DFT results

[MACE-MPA-0 (machine-learned potential)] cubic Laves phase YAl2, neutral Y vacancy, in the yttrium-rich limit, using a cell of 24 atoms: energy of formation = 2.37 eV
[LDA] cubic Si4Ge3C (P-43m, no. 215): DOS near E_F (about ±0.4 eV) = 0.084 states/eV per atom
[GGA-PBEsol] monoclinic In3GaAs2Sb2 (Pm, no. 6): lattice parameter a = 6.200 Å, unit cell dimension b = 5.575 Å, lattice parameter c = 6.249 Å
[GGA-PBE] L12 Ag3In, neutral Ag vacancy, in the silver-rich limit, using a cell of 32 atoms: energy of formation = 0.48 eV
[HSE] orthorhombic GeSc2SeTe3 (Imm2, no. 44), (100) face, t_film = 8.7 Å: CBM depth below vacuum = 3.87 eV
[GGA-PBEsol] monoclinic ordered Mg0.5Zn0.5O (Cm, no. 8), (010) face, t_film = 8.2 Å: surface energy = 1.26 J/m2
[GGA-PBEsol] FeTi (Pm-3m), neutral Fe vacancy, 32-atom cell, Ti-rich: energy of formation = 0.92 eV
[GGA-PBEsol] IrWO5 (Amm2), (010) surface, 9.8 Å film: vacuum work function = 5.20 eV
[GGA-PBEsol] tetragonal AlFeCoNi intermetallic (I4/mmm, no. 139): density = 7.402 g/cm^3, mean nearest-neighbour distance = 2.441 Å, lattice parameter a = 4.046 Å, lattice parameter c = 10.99 Å, average nearest-neighbor distance around Fe (CN = 14) = 2.608 Å, average nearest-neighbor distance around Al (CN = 14) = 2.607 Å
[PET-OMAD-S+D3(BJ) (machine-learned potential)] Li4ZnCd3P4 (P-43m): atomic volume = 16.8 Å³ per atom
[GGA-PBEsol] monoclinic ordered Hf0.5Ti0.5O2 (P21, no. 4), (001) face, t_film = 10.1 Å: IP = 4.46 eV
[GGA-PBEsol] Mg6AsP2Br3 (R32): atomic volume = 24.7 Å³ per atom